DFT-PBEsol run on Na₃Cu₅O₄ (Cm), biaxial ε∥ = -1.6%, (001) plane finished: E(ε) − E(0) = 1.947 meV/atom
DFT-r2SCAN run on SnSi4Ge5 (Imm2), +2% biaxial strain in the (001) plane finished: E(ε) − E(0) = 7.670 meV/atom, mean biaxial stress (tension positive) = 2.749 GPa
MACE-MPA-0 (machine-learned potential) run on Ga5AlP5As (Cm), -0.5% biaxial strain in the (001) plane finished: E(ε) − E(0) = 0.395 meV/atom, mean biaxial stress (tension positive) = -0.617 GPa
PBE+D3(BJ) run on SnGeSe₄ (P2/m), +2% strain applied along the [001] axis finished: E(ε) − E(0) = 2.726 meV/atom, applied uniaxial stress (σ > 0 for tension) = 1.752 GPa
MACE-MPA-0 (machine-learned potential) run on Ge₃Si₃N₈ (Pm), biaxial ε∥ = +2.4%, (100) plane finished: E(ε) − E(0) = 14.27 meV/atom, mean biaxial stress (tension positive) = 7.949 GPa
PET-MAD-S 1.6 (machine-learned potential) run on rock-salt silicon carbide, +3% equibiaxial strain in (001), other strain components zero finished: E(ε) − E(0) = 24.86 meV/atom, mean biaxial stress (tension positive) = 14.98 GPa
MACE-MPA-0 (machine-learned potential) run on Pt₅NiGe₃Si (Amm2), sheared by +2.25% between the [010] and [100] axes finished: E(ε) − E(0) = 1.150 meV/atom, shearing stress (τ) = 1.047 GPa
GFN1-xTB (tight binding) run on Ga3AlP4 (Amm2), +0.75% biaxial strain in the (001) plane finished: E(ε) − E(0) = 0.799 meV/atom, mean biaxial stress (tension positive) = 0.766 GPa
rigid-ion Morse (force field) run on α-LiAlO2 (R-3m), +0.5% biaxial strain in the (0001) plane finished: E(ε) − E(0) = 0.641 meV/atom, mean biaxial stress (tension positive) = 2.563 GPa
PET-OMat-S (machine-learned potential) run on TiMoC (P3m1), +1.2% biaxial strain in the (10-10) plane (remark: doubtful: the cells may differ in a second way, such as a distortion that only some of them made, so their differences needn't come from the stated change) finished: E(ε) − E(0) = 3.747 meV/atom, mean biaxial stress (tension positive) = 4.165 GPa
MEAM (force field) run on wurtzite AlN (P63mc), -0.5% biaxial strain in the (0001) plane finished: E(ε) − E(0) = 0.590 meV/atom, mean biaxial stress (tension positive) = -1.828 GPa
DFT-PBE run on RbKCl₂ (P4/mmm), uniaxial [100] strain of +1.5%, laterally clamped finished: E(ε) − E(0) = 0.612 meV/atom, applied uniaxial stress (σ > 0 for tension) = 0.366 GPa
rigid-ion Morse (force field) run on BST50 (P4/mmm), +2.4% equibiaxial strain in (100), other strain components zero finished: E(ε) − E(0) = 15.04 meV/atom, mean biaxial stress (tension positive) = 7.550 GPa
GFN1-xTB (tight binding) run on molybdenum disulfide, two-dimensional structure, biaxially strained in plane by -1% finished: E(ε) − E(0) = 2.176 meV/atom, mean normal membrane stress (tension positive) = -1.101 N/m
SevenNet-l3i5 (machine-learned potential) run on Cu₃S₂Se (P-6m2), -1.2% strain applied along the [0001] axis finished: E(ε) − E(0) = 1.046 meV/atom, applied uniaxial stress (σ > 0 for tension) = -1.549 GPa
PET-MAD-S 1.6 (machine-learned potential) run on Al₂GaP₃ (Cc), biaxial ε∥ = +1.5%, (001) plane finished: E(ε) − E(0) = 4.925 meV/atom, mean biaxial stress (tension positive) = 2.565 GPa